Computed values

- Si2ON2 (Cmc2_1), Cd at the Si position, optimal growth conditions for doping, Cd at 0 eV and Si at -1.69 eV on a chemical-potential scale where the pure elements are 0: r²SCAN with HSE06 band edges + a polaron self-interaction correction (remark: not converged with the cell's size; not checked against measurements) defect formation energy ΔHD,q (q = -1, EF = EV) 8.83 eV
- ferroelectric LiNbO3 (R3c), N at the O position, optimal growth conditions for doping, N at -1.03 eV and O at -3.54 eV on a chemical-potential scale where the pure elements are 0: r²SCAN with HSE06 band edges (remark: an unsure finite-size correction; not checked against measurements) defect formation energy ΔHD,q (q = +5, EF = EV) -7.82 eV
- ZrO2 (Pca2_1), Pt at the Zr position, optimal growth conditions for doping, Pt at 0 eV and Zr at -8.99 eV on a chemical-potential scale where the pure elements are 0: r²SCAN with HSE06 band edges (remark: not checked against measurements) defect formation energy ΔHD,q (q = +2, EF = EV) -0.38 eV, defect formation energy ΔHD,q (q = +1, EF = EV) 0.28 eV, defect formation energy ΔHD,q (q = 0, EF = EV) 1.50 eV, defect formation energy ΔHD,q (q = -1, EF = EV) 4.35 eV, defect formation energy ΔHD,q (q = -2, EF = EV) 7.40 eV, defect formation energy ΔHD,q (q = -3, EF = EV) 11.86 eV
- ZnTe, Cu at an interstitial site, growth conditions chosen to minimise the dopant's formation energy, Cu chemical potential 0 eV referenced to the element: r²SCAN+rVV10 with HSE06 band edges (remark: a lower state may be missing; not checked against measurements) defect formation energy ΔHD,q (q = +1, EF = EV) 0.42 eV, defect formation energy ΔHD,q (q = 0, EF = EV) 2.27 eV, formation energy ΔEf with the Fermi level at the center of the bandgap 1.58 eV
- alpha-GeTe (R3m), Cd on Ge's site, in the growth that favours it most, with chemical potentials relative to the elements of -0.95 eV for Cd and 0 eV for Ge: r²SCAN+rVV10 with HSE06 band edges (remark: the defect may not keep this charge in a larger cell; not checked against measurements) defect formation energy ΔHD,q (q = -1, EF = EV) 1.10 eV, defect formation energy ΔHD,q (q = -2, EF = EV) 1.95 eV
- cristobalite-like GeSe2 (I-42d), C at the Se position, optimal growth conditions for doping, C at 0 eV and Se at -0.42 eV on a chemical-potential scale where the pure elements are 0: r²SCAN+rVV10 with HSE06 band edges (remark: not checked against measurements) defect formation energy ΔHD,q (q = 0, EF = EV) 4.25 eV, defect formation energy ΔHD,q (q = -1, EF = EV) 5.00 eV, defect formation energy ΔHD,q (q = -2, EF = EV) 6.49 eV, formation energy ΔEf with the Fermi level at the center of the bandgap 3.82 eV
- 1T-HfS2 (P-3m1), interstitial Mg, in the growth that favours it most, with chemical potentials relative to the elements of -1.55 eV for Mg: r²SCAN+rVV10 with HSE06 band edges (remark: a lower state may be missing; not checked against measurements) defect formation energy ΔHD,q (q = +2, EF = EV) -3.04 eV, formation energy ΔEf with the Fermi level at the center of the bandgap -1.19 eV
- AlSb, S at the Sb position, optimal growth conditions for doping, S at -2.1 eV and Sb at -0.48 eV on a chemical-potential scale where the pure elements are 0: r²SCAN+rVV10 with HSE06 band edges (remark: not checked against measurements) defect formation energy ΔHD,q (q = +1, EF = EV) 0.32 eV, defect formation energy ΔHD,q (q = 0, EF = EV) 1.82 eV, formation energy ΔEf with the Fermi level at the center of the bandgap 1.20 eV